When cubic MnCo4AgSe8 in F-43m is calculated with r²SCAN, the net magnetic moment μ is 0.29 μB per atom. We ran HISS on trigonal MnYCsBr6 in P312 and found that its net magnetic moment μ is 0.56 μB per atom. When triclinic GaVF6 in P-1 is calculated with PBEsol, the net magnetic moment μ is 0.25 μB per atom. When rhombohedral Ni3Mn in R-3m is calculated with PBEsol, the net magnetic moment μ is 1.12 μB per atom. Measurements on Ni0.75Mn0.25 (Pm-3m) find a saturation moment per atom of 1.02 μB (atomically ordered). When the (10-10) face of trigonal Ni5Pd in P-3m1 (6.6-Å-thick slab) is calculated with LDA, the net magnetic moment μ is 0.62 μB per atom. We ran r²SCAN on the (1 0 0) face of tetragonal Pt2GdSi2 in P4/nmm (6.3-Å-thick slab) and found that its net magnetic moment μ is 1.49 μB per atom. We ran PBEsol on the (100) surface of ZrV2B2 in I4/mmm (5.1 Å film) and found that its net magnetic moment μ is 0.24 μB per atom. When the (1 1 0) face of tetragonal MoZrO4 in I4_1/amd (3.5-Å-thick slab) is calculated with HISS, the net magnetic moment μ is 0.33 μB per atom. We ran PBEsol on the (10-10) face of hexagonal Fe3VZr2 in P6_3/mmc (8.7-Å-thick slab) (remark: doubtful) and found that its net magnetic moment μ is 0.45 μB per atom. When the (0 0 1) face of orthorhombic NiPdCo3 in Cmcm (8.1-Å-thick slab) is calculated with r²SCAN, the net magnetic moment μ is 1.36 μB per atom. We ran PBEsol+SOC on Mn3Co2Te6 in R-3 and found that its net magnetic moment μ is 0.81 μB per atom. When the (10-10) face of rhombohedral GdBaO3 in R-3c (3.6-Å-thick slab) is calculated with HSE06, the net magnetic moment μ is 1.20 μB per atom. We ran r²SCAN on a (0001) film of Fe2Co2Ge (about 12 Å thick (on the ordered crystal's own axes), with Ni for the outermost Fe) and found that its net magnetic moment μ is 1.44 μB per atom. When a (110) film of ZnCoMn2 (≈8-Å-thick layer) is calculated with r²SCAN, the net magnetic moment μ is 2.13 μB per atom. When the (1 0 0) face of tetragonal MoKPO5Cl in P4/nmm (12.9-Å-thick slab) is calculated with LDA, the net magnetic moment μ is 0.11 μB per atom. We ran r²SCAN on orthorhombic MnY2Se2S2 in Imma and found that its net magnetic moment μ is 0.71 μB per atom. We ran PBEsol on the (1 0 0) face of monoclinic VCaAs2O8 in C2/m (8.0-Å-thick slab) and found that its net magnetic moment μ is 0.08 μB per atom. We ran PBEsol on a (001) film of Mn4Al3 (about 10 Å thick ({100} on the underlying cubic axes), with Ga for the outermost Al) and found that its net magnetic moment μ is 0.31 μB per atom. We ran r²SCAN on the (0 1 0) face of orthorhombic NiCoRu in Pmm2 (12.5-Å-thick slab) and found that its net magnetic moment μ is 0.92 μB per atom. When the (001) surface of CeAgSi2 in Cmcm (6.2 Å film) is calculated with PBEsol+SOC, the net magnetic moment μ is 0.20 μB per atom. We ran HISS on the (0 0 1) face of monoclinic MnSe2O5 in C2/c (5.1-Å-thick slab) and found that its net magnetic moment μ is 0.62 μB per atom. We ran LDA on a (10-10) film of Cr2Ti (~8 Å thick, outermost Cr replaced by Fe) and found that its net magnetic moment μ is 0.00 μB per atom. We ran LDA on tetragonal ordered Y2Co2In0.5Ga0.5 in P4/m (remark: doubtful) and found that its net magnetic moment μ is 0.09 μB per atom. When the (0 0 1) face of monoclinic Ga2V2Nb in C2/m (9.7-Å-thick slab) is calculated with vdW-DF-C09, the net magnetic moment μ is 0.44 μB per atom.